| Compound | System | Theory | Remark | A_iso(¹⁷⁷Hf) [MHz] | Dipolar ¹⁷⁷Hf hyperfine coupling constant T (A∥ = a_iso + 2T) [MHz] |
|---|---|---|---|---|---|
| monoclinic HfO2 | aluminum–lutetium defect pair (Al_Hf–Lu_Hf), charge -1, spin 1/2, about C1 symmetry, nucleus: Hf with 7 O at 2.02 to 2.30 Å, 2.14 Å from the atom with the most spin | DFT-HSE06 | this charge is never the stable one; the isotropic part lacks core polarization | -23.4 | 0.91 |